DFT results

crystal  symmetry  method  K0 [GPa]
Mg2HgZnTe4  R3m  PET-OMat-S (machine-learned potential)  35
FeNi8Ag2  C2/m  EAM (force field)  118